Calculated properties

crystal & space group & case & functional & result \\
\hline
AgB$_{12}$H$_{12}$ & P-1, #2 & - & r2SCAN+rVV10 shifted to the HSE06 gap & theoretical absorption onset energy minus bandgap 0.12 eV; E$_{onset}$ (direct absorption, α = 10/μm) 1.07 eV; direct absorption coefficient at 589 nm 31 per μm; photovoltaic efficiency limit of a 0.5 μm film from direct optical transitions 23.9 % \\
Y$_{4}$SnGeC & Cmcm, #63 & - & r2SCAN & formation energy from the elements -0.81 eV atom⁻¹ \\
Ag2Se & Cmcm & - & r2SCAN & energy separation between the two highest valence bands 0.26 eV \\
SrBi$_{2}$SnS$_{6}$ & R3, #146 & - & r2SCAN+rVV10 & number of electrons in occupied 6s states per Bi atom 2.0; occupied Bi 6s band center relative to the valence band maximum -10.05 eV; number of electrons in occupied 6p states per Bi atom 2.1; number of electrons in occupied 5s states per Sn atom 1.2; occupied Sn 5s band center relative to the valence band maximum -8.18 eV; number of electrons in occupied 5p states per Sn atom 1.9 \\
EuCo$_{9}$Si$_{2}$ & I4$_{1}$/amd, #141 & - & r2SCAN & number of electrons in occupied 3p states per Si atom 3.1; centre of gravity of the occupied Si 3p states with respect to the Fermi energy -4.78 eV \\
La$_{6}$SbAs$_{2}$Se$_{3}$ & C2/m, #12 & - & r2SCAN+rVV10 & ε″ (interband, 0.5 eV) 7.0; ε″ (interband, 0.75 eV) 1.9; ε″ (interband, 1 eV) 0.78; ε″ (interband, 1.25 eV) 0.49; ε″ (interband, 1.5 eV) 0.43; ε″ (interband, 2 eV) 2.6 \\
Fe$_{10}$O$_{9}$F$_{11}$ & Pm, #6 & - & r2SCAN+U shifted to the HSE06 gap & zero-frequency electronic refractive index 2.02; ε$_{inf}$ 4.08; 589 nm refractive index 2.12; long-wavelength birefringence 0.176; birefringence at 589 nm 0.176; E$_{onset}$ (direct absorption, α = 1/μm) 1.75 eV \\
Fr5IrO6 & C2/m & 193Ir Mössbauer spectrum & r2SCAN & Ir isomer shift δ (vs. Ir metal) 1.30 mm/s \\